Within r²SCAN+rVV10, P42/mnm CrO2(110) on C2/m AlWO4(20-1) (remark: this method failed a lab check: work of separation) is found to have a work per unit area to separate the interface into two free surfaces of 2.49 J/m2.